Computed values

formula & space group & functional & hole mass (in the ab plane) [m_e] & hole mass (along c) [m_e] \\
\hline
C2 Ca1 Na2 O6 & R-3 & r2SCAN & 6.6 & 9.9 \\